{"formula": "Rh(CO)2 + CH3Cl abstraction channel of the gas-phase RhCl(CO)2 + CH3 reaction", "xc": "ωB97X-D3(BJ)", "reaction entropy at 298 K and 1 bar [J/(mol K)]": -2.9, "zero-point contribution to the reaction enthalpy [kJ/mol]": 14.6}
{"formula": "SiHCl2 + CH3Cl abstraction channel of the gas-phase SiHCl3 + CH3 reaction", "xc": "ωB97X-D3(BJ)", "reaction entropy at 298 K and 1 bar [J/(mol K)]": 21.2, "zero-point contribution to the reaction enthalpy [kJ/mol]": 13.7}
{"formula": "the gas-phase oxygen transfer MoCl4 + N2O → MoOCl4 + N2", "xc": "ωB97X-D3(BJ)", "reaction entropy at 298 K and 1 bar [J/(mol K)]": -20.8, "zero-point contribution to the reaction enthalpy [kJ/mol]": -4.6}
{"formula": "the gas-phase protolysis BCl3 + H2O2 → BCl2OOH + HCl", "xc": "ωB97X-D3(BJ)", "reaction entropy at 298 K and 1 bar [J/(mol K)]": -6.3, "zero-point contribution to the reaction enthalpy [kJ/mol]": -7.6}
{"formula": "Si(CH2)(CH3)3 + H2O abstraction channel of the gas-phase Si(CH3)4 + OH reaction", "xc": "ωB97X-D3(BJ)", "reaction entropy at 298 K and 1 bar [J/(mol K)]": 38.0, "zero-point contribution to the reaction enthalpy [kJ/mol]": -2.8}
{"formula": "metathesis reaction TaF5 + BCl3 → TaClF4 + BCl2F in the gas phase", "xc": "ωB97X-D3(BJ)", "reaction entropy at 298 K and 1 bar [J/(mol K)]": 16.7, "zero-point contribution to the reaction enthalpy [kJ/mol]": 1.7}
{"formula": "insertion channel of the gas-phase SiCl2 + SiCl(CH3)3 reaction leading to CH3SiCl(CH3)SiCl2CH3", "xc": "ωB97X-D3(BJ)", "reaction entropy at 298 K and 1 bar [J/(mol K)]": -155.7, "zero-point contribution to the reaction enthalpy [kJ/mol]": 6.0}
{"formula": "gas-phase oxidative addition Ir(MeCp) + H2 → IrH2(MeCp)", "xc": "ωB97X-D3(BJ)", "reaction entropy at 298 K and 1 bar [J/(mol K)]": -136.4, "zero-point contribution to the reaction enthalpy [kJ/mol]": 18.4}
{"formula": "homogeneous gas-phase protolytic reaction between MoO2Cl2 and H2O2 producing MoO2(OOH)Cl and HCl", "xc": "ωB97X-D3(BJ)", "reaction entropy at 298 K and 1 bar [J/(mol K)]": -15.5, "zero-point contribution to the reaction enthalpy [kJ/mol]": -9.0}
{"formula": "the gas-phase ligand exchange CuI + AlH3 → CuH + AlH2I", "xc": "ωB97X-D3(BJ)", "reaction entropy at 298 K and 1 bar [J/(mol K)]": 5.9, "zero-point contribution to the reaction enthalpy [kJ/mol]": -2.2}
{"formula": "gas-phase reaction Si(CH3)3(NHSi(CH3)3) + SiH(OSiH3)3 → SiH(CH3)3 + Si(CH3)3(NHSi(OSiH3)3)", "case": "second reactant: a molecular model of a hydride; surface modeled: silica", "xc": "ωB97X-D3(BJ)", "reaction entropy at 298 K and 1 bar [J/(mol K)]": -7.6, "zero-point contribution to the reaction enthalpy [kJ/mol]": -0.6}
{"formula": "metathesis reaction RuCl2(CO)3 + AlH3 → RuHCl(CO)3 + AlH2Cl in the gas phase", "xc": "ωB97X-D3(BJ)", "reaction entropy at 298 K and 1 bar [J/(mol K)]": 19.5, "zero-point contribution to the reaction enthalpy [kJ/mol]": 6.8}